According to HSE06+D3, I2Br (No. 5) ([010] axis strained uniaxially by +2%) (remark: doubtful: it relaxed to a cell whose proportions differ from the given one's by over 8%) has a theoretical bandgap energy of 2.24 eV. According to DFT (r2SCAN), HfZrTiN3 (hafnium zirconium titanium nitride) (No. 187) has a theoretical bandgap energy of 0.00 eV. At the r2SCAN+rVV10 level, germanium selenide (GeSe) (No. 129) (at the lattice parameters of GeS) shows a theoretical bandgap energy of 0.00 eV. When unstrained GeSe (Pnma) is measured, the band gap is 1.08 eV (indirect). According to optB88-vdW, Ga3InN3As (No. 156) has a theoretical bandgap energy of 0.00 eV.